DFT results

amorphous SiO2 surface with an OH density of 4.1 nm⁻², tetrakis(dimethylamido)hafnium adsorbed on a full inhibitor layer of tris(dimethylamino)(methyl)silane (bound by SiMe(NMe2)3 + H* → SiC5H15N2* + C2H7N; 1.4 per nm²), A = 1.45 nm² per cell; transition-state theory on r2SCAN+rVV10 (remark: not checked against measurements; one patch of a glass that a learned potential made; the slab has a lower form; with estimated vibrations); Arrhenius activation energy Ea,des for desorption of the intact molecule, T = 250 °C: 0.84 eV; log10 of the prefactor of molecular desorption in s⁻¹ at 250 °C: 19.1; log10(k_des/s⁻¹) for molecular desorption at 150 °C: 9.1; log10(k_des/s⁻¹) for molecular desorption at 250 °C: 11.0; log10(k_des/s⁻¹) for molecular desorption at 350 °C: 12.3
non-crystalline Si3N4 with 4.3 surface NH2 and 4.3 surface NH per square nanometer, (cyclopentadienyl)tris(dimethylamido)hafnium adsorbed on a full inhibitor layer of 1,2,4-triazole (bound by triazole + NH2* → C2H2N3* + NH3; 3.4 per nm²), less one molecule per cell,, A = 1.16 nm² per cell; transition-state theory on optB88-vdW//r2SCAN+rVV10 (remark: not checked against measurements; one patch of a glass that a learned potential made; the slab has a lower form; with estimated vibrations); Arrhenius activation energy Ea,des for desorption of the intact molecule, T = 250 °C: 1.31 eV; log10(k_des/s⁻¹) for molecular desorption at 150 °C: 3.5; log10(k_des/s⁻¹) for molecular desorption at 250 °C: 6.5; log10(k_des/s⁻¹) for molecular desorption at 350 °C: 8.5